Calculated properties

Compound	Symmetry	Method	Result
Rb6SeBr2Cl2	C2/m	r²SCAN + spin-orbit coupling	valence-band spin-orbit splitting ΔSO 0.26 eV; valence-band spin splitting 0.00 meV; spin-splitting coefficient αVB 0.00 eV Å; SOC-induced conduction-band spin splitting 0.00 meV; linear spin-splitting coefficient of the conduction band 0.00 eV Å
Li2YScTe4	P2/m	r²SCAN + spin-orbit coupling	valence-band spin-orbit splitting ΔSO 0.93 eV; valence-band spin splitting 0.00 meV; spin-splitting coefficient αVB 0.00 eV Å; SOC-induced conduction-band spin splitting 0.00 meV; linear spin-splitting coefficient of the conduction band 0.00 eV Å
C12H24INaO6	R-3	r²SCAN + spin-orbit coupling	valence-band spin-orbit splitting ΔSO 0.84 eV; valence-band spin splitting 0.00 meV; spin-splitting coefficient αVB 0.00 eV Å; SOC-induced conduction-band spin splitting 0.00 meV; linear spin-splitting coefficient of the conduction band 0.00 eV Å
Li2ZrS3	C2/m	r²SCAN + spin-orbit coupling	valence-band spin-orbit splitting ΔSO 0.11 eV; valence-band spin splitting 0.00 meV; spin-splitting coefficient αVB 0.00 eV Å; SOC-induced conduction-band spin splitting 0.00 meV; linear spin-splitting coefficient of the conduction band 0.00 eV Å
Na2HfS3	C2/m	r²SCAN + spin-orbit coupling	valence-band spin-orbit splitting ΔSO 0.16 eV; valence-band spin splitting 0.00 meV; spin-splitting coefficient αVB 0.00 eV Å; SOC-induced conduction-band spin splitting 0.00 meV; linear spin-splitting coefficient of the conduction band 0.00 eV Å
ordered Ga0.25Al0.75As	P-43m	r²SCAN + spin-orbit coupling	valence-band spin-orbit splitting ΔSO 0.30 eV; valence-band spin splitting 0.00 meV; SOC-induced conduction-band spin splitting 0.00 meV
BaCd2AsP	P3m1	r²SCAN + spin-orbit coupling	valence-band spin-orbit splitting ΔSO 0.19 eV; valence-band spin splitting 0.00 meV; SOC-induced conduction-band spin splitting 0.00 meV
RhNb3(PO4)6	R3	r²SCAN + spin-orbit coupling	valence-band spin-orbit splitting ΔSO 0.21 eV; valence-band spin splitting 16 meV; spin-splitting coefficient αVB 0.07 eV Å; SOC-induced conduction-band spin splitting 10 meV; linear spin-splitting coefficient of the conduction band 0.10 eV Å